Within r²SCAN, ErZrCo₂ (Fm3̄m, cubic) (biaxially strained by +3% in the (110) plane, cell otherwise fixed) is found to have a density of states N(E) averaged over approximately E_F ± 0.2 eV of 0.440 states/eV per atom, a mean Fermi velocity ⟨v_F⟩ of 5.163 10⁵ m/s, a spin polarisation in the vicinity of the Fermi level of 34.96 % and a max. atomic spin moment m_s of 2.672 Bohr magnetons.
CoIn₂ (Fddd, orthorhombic) was studied in HSE12s, where its calculated band gap equals 0.0 eV.